DFT results

With DFT-HSE06, we obtain for AlLaBaO4 (space group P212121, orthorhombic) a static relative permittivity of 20.1.

Calculations on Nb2CoMg2O8 (space group C2/c, monoclinic) with r²SCAN+U yield a mean atomic volume of 11.1 Å³ per atom.

With DFT-r2SCAN, we obtain for SnGa3Ba2 (space group Pmm2, orthorhombic) a formation enthalpy of -0.64 eV/atom.

With Meep, on r²SCAN, we obtain for MnCrSi2 (space group P21, monoclinic) (gap: HSE06) a mask-induced best-focus difference between two pitches of 5.7 nm and a dense-line contrast of the mask of 97.4 %.

Calculations on ReTe2 (space group P-1) with r²SCAN+rVV10 yield a magnetization M of 0.00 μ_B/atom.

With strained cells' levels (r²SCAN, without spin-orbit coupling), we obtain for Zn4P6S18 (space group C2/m, monoclinic) a hole deformation potential Ξh of 1.1 eV.

Calculations on AgLa3O6 (space group P2/m, monoclinic) with r²SCANh yield a mean atomic volume of 15.4 Å³ per atom.

With DFT-r2SCAN, we obtain for WSm6O12 (space group R-3, rhombohedral) a formation enthalpy of -3.53 eV/atom. When WSm6O12 (phase not stated) is measured, the formation enthalpy is -6508.6 kJ/mol.

With DFT-r2SCAN, we obtain for Nb2Pd (space group Fmmm) a magnetization M of 0.00 μ_B/atom.

Calculations on Hg2GeSiP4 (space group I-4) with AMSET without the carriers' screening of phonons (r²SCAN's bands fitted to HSE06's, with spin-orbit coupling) yield a ratio of POP to total scattering rate for holes in the pristine crystal at T = 300 K of 98 %, a thermoelectric power factor (PF) anisotropy ratio, best/worst axis, with hole doping optimized for the best axis (AMSET, T = 300 K) of 1.0, a peak thermoelectric power factor (PF) for holes along the most favorable axis calculated with AMSET at 300 K of 15.5 μW/(cm K²), a p-type conductivity at p = 10¹⁹ cm⁻³ and 300 K (AMSET) of 171 S/cm and a μh (p = 10¹⁹ cm⁻³, 300 K, AMSET) of 107 cm² V⁻¹ s⁻¹.

Calculations on V4CrLi3O8 (space group C2/m, monoclinic) with r²SCAN+U yield a density of 4.59 g/cc and an energy relative to competing phases of 10 meV/atom.

Calculations on DyPaO4 (space group P4/mmm) with DFT-HSE06 yield a formation enthalpy of -3.89 eV/atom.

With r²SCAN+rVV10, for the best-conducting or the mean polarisation, we obtain for Sc4Sb3Te (space group P63/mmc, hexagonal) (remark: above a zero of ε1 at 0.78 eV that is too damped to count) a lowest plasmon excitation energy (polarization-averaged or polarized along the best-conducting direction) of 15.95 eV.

With DFT-r2SCAN, we obtain for Cu4YP2 (space group P42/mnm, tetragonal) an electrical resistivity due to phonon scattering at 300 K in the direction of highest conductivity (r²SCAN plus any spin-orbit coupling correction) of 16.16 μΩ·cm.

With DFT-r2SCAN, we obtain for Ce3SbSe2 (space group P-3m1) a mean atomic volume of 29.7 Å³ per atom.

Calculations on Fe2Mn3Si3 (space group P63/mcm, hexagonal) with DFT-r2SCAN yield a spectral width of the hyperbolic region of 0.00 eV, a C* of 2, a CIELAB L* of 76.9, an a* (redness/greenness) of 1, a CIELAB b* of 2 and a minimum ħω_p over polarizations of 2.67 eV.

With DFT-r2SCAN, we obtain for ZnMg2SeS2 (space group Cmc21, orthorhombic) a mean atomic volume of 22.8 Å³ per atom.

With r²SCAN with independent particles and HSE06's gap, at 589 nm, we obtain for Pb2OF2 (space group P42/nmc, tetragonal) a refractive-index anisotropy Δn at 589 nm (when below the direct energy gap) of 0.023 and a real part of the refractive index at 589 nm (provided the direct gap exceeds the photon energy) of 2.07.

Calculations on Ti5BaO11 (space group P21/c, monoclinic) with r²SCANh yield a calculated direct band gap of 4.04 eV, a calculated energy gap including spin-orbit interaction of 4.04 eV, a density of 4.59 g/cc and an energy relative to competing phases of 2 meV/atom. In the lab, it shows a density of 4.58 g/cm³ (monoclinic, calculated from crystal data).

With ensemble Monte Carlo (on r²SCAN's valleys corrected by HSE06, with an input set by hand), we obtain for InSiTe (space group R-3m, rhombohedral) (bands: hse06, direction: fastest, kelvin: 300, field: 20, length: 50, height: 0.3) (remark: with an input chosen by hand) a Monte Carlo electron mobility along the field of 500 cm² V⁻¹ s⁻¹.

With r²SCAN+rVV10, we obtain for the SnCdCu2Te2Se2(011) surface (space group Fmm2, orthorhombic) an E_surf of 0.47 J m⁻².

With DFT-PBEsol, we obtain for Ir3Co (space group I4/mmm, tetragonal) a formation enthalpy of 0.01 eV/atom.

With DFT-r2SCAN, we obtain for Al2CdAu5 (space group Immm, orthorhombic) a magnetization M of 0.00 μ_B/atom.

Calculations on Zn2Cu6Ca3 (space group Im-3m, cubic) with DFT-r2SCAN yield a bulk elastic modulus of 67 GPa.

Calculations on Os2AuBe3 (space group P4/mmm) with DFT-r2SCAN yield a r.m.s. velocity on the Fermi surface of 6.35 10⁵ m/s, an ωp,a of 7.82 eV, a b-axis plasma energy ħω_p of 7.82 eV and an unscreened plasma frequency along c of 3.51 eV.

With r²SCAN+rVV10, we obtain for the Ag2TeI4(001) surface (space group C2/m, monoclinic) (remark: perhaps lowered by a distortion) an E_surf of 0.17 J m⁻².

Calculations on BGO (Bi4Ge3O12) with r²SCANh yield a calculated direct band gap of 5.00 eV, a calculated energy gap including spin-orbit interaction of 4.50 eV, a density of 7.09 g/cc and an energy relative to competing phases of -29 meV/atom. Measurements on it find a band gap of 4.1 eV (eulytite, 298 K, approximate value) and a density of 7.1 g/cm³ (single crystal).

With DFT-r2SCAN, we obtain for Be2Rh3Tb (space group P6/mmm, hexagonal) an elastic shear modulus of 71 GPa and a Young's modulus of elasticity of 186 GPa.

With r²SCAN, from the optical spectrum, we obtain for CuSrGe3 (space group I4mm, tetragonal) a plasma frequency of the conduction electrons of 5.29 eV.

With Boltzmann equation in the hybrid HSE06, we obtain for CrMn2SbO6 (space group R3, rhombohedral) (temperature: 300) a mean frequency-normalised phonon linewidth at 300 K from HSE06 Boltzmann transport of 1.68 % and an off-diagonal fraction κOD/κL at 300 K from phonon Boltzmann transport at the HSE06 level of 2.87 %.

Calculations on zinc-blende MgTe with DFT-r2SCAN yield a hydrostatic piezoelectric coefficient dh of 0.0 pC/N, a maximum shear piezoelectric coefficient of 6.3 pC/N and a maximum thickness-shear electromechanical coupling coefficient k² of 1.2 %.

With DFT-r2SCAN, we obtain for HgMgSe2 (space group Pmn21, orthorhombic) a λ (r2SCAN, 0.1 holes/atom) of 0.35, a logarithmic average phonon frequency ω_log at 0.1 holes per atom in r2SCAN of 5.7 meV, an anisotropic Tc at a doping of 0.1 holes per atom (r2SCAN) of 0.0 K and a r2SCAN superconducting transition temperature at a doping of 0.1 holes per atom of 0.0 K.